DFT results

Crystal; Symmetry; Functional; Result
HfVSi; P4/nmm; DFT (r2SCAN); "shear modulus 80 GPa; Young's modulus 207 GPa"
ordered KW₁.₅Mo₁.₅Te₃; P2₁/m; r²SCAN+rVV10; volume 38 Å³ per atom